{"formula": "LaY7O12", "sg": "I212121, #24", "case": "(011) slab, O-terminated, with YO beneath, from the bulk band edges", "xc": "HSE", "ionization potential (IP) [eV]": 5.54}
{"formula": "alpha-quartz silica", "case": "oxygen–arsenic complex (O_i–As_Si)", "xc": "HSE", "remark": "shallow levels aren't counted", "upper limit of the stable charge-state range [e]": 1}
{"formula": "Sr3AlAs3", "sg": "Cmce", "case": "Mg on Al's site", "xc": "r2SCAN+rVV10 with HSE06 band edges", "remark": "further charges may be stable", "full width at half maximum of the emission band at room temperature for electron capture at charge 0 [eV]": 0.28}
{"formula": "Sr2CaBN3", "sg": "P4/mmm, #123", "case": "(100) slab, terminated by a half-occupied layer of Sr2N, with CaBN2 beneath", "xc": "r²SCAN", "remark": "The ionisation energy lies outside the usual range, so it may be wrong", "surface energy σ [J/m²]": 0.77}
{"formula": "anatase titanium dioxide", "sg": "I41/amd, #141", "case": "magnesium–magnesium complex (Mg_Ti–Mg_Ti)", "xc": "HSE", "remark": "the host may rearrange around Mg_Ti–Mg_Ti(-1)", "complex binding energy ((Mg_Ti-Mg_Ti)^{-} formed from Mg_Ti^{-} + Mg_Ti^{0}, energy cost of separating the pair) [eV]": 1.28}
{"formula": "Ag6MnF12", "sg": "R-3", "case": "(11-20) surface, ending in AgF over AgF and F", "xc": "r²SCAN", "μ_loc (topmost Mn atoms) [μB]": 2.46}
{"formula": "zinc-blende aluminum phosphide", "sg": "F-43m, #216", "case": "(100) slab, terminated by a half-occupied layer of Al, with P beneath, from the bulk band edges", "xc": "r²SCAN", "electron affinity [eV]": 3.79}
{"formula": "chalcopyrite magnesium germanium phosphide", "case": "phosphorus self-interstitial", "xc": "r2SCAN with HSE06 band edges", "300 K emission peak width (FWHM) for capture of a VBM hole by the -1 charge state [eV]": 0.28}
{"formula": "CaCo2P2", "sg": "I4/mmm, #139", "case": "(001) slab, terminated by a half-occupied layer of Ca, with P beneath", "xc": "r²SCAN", "μ_loc (topmost Co atoms) [μB]": 0.70}
{"formula": "CuSCN", "sg": "P63mc", "case": "Si on N's site", "xc": "r2SCAN with HSE06 band edges", "number of singly occupied orbitals in the +1 charge state": 0.00, "number of singly occupied orbitals in the 0 charge state": 1, "number of singly occupied orbitals in the -1 charge state": 0.00}
{"formula": "Hf2C", "sg": "Fd-3m, #227", "case": "dilute limit of Cu doping", "xc": "r²SCAN", "remark": "it replaces C; with a chemical potential of -2.32 eV for the replaced atom", "enthalpy of dissolution of the solute from its elemental form [eV]": 2.74}
{"formula": "ZnBeTe2", "sg": "Pmn21, #31", "case": "interstitial hydrogen atom", "xc": "HSE", "(+/-) level relative to the valence band maximum [eV]": 0.48, "(+/-) level's depth below the conduction band minimum [eV]": 2.09}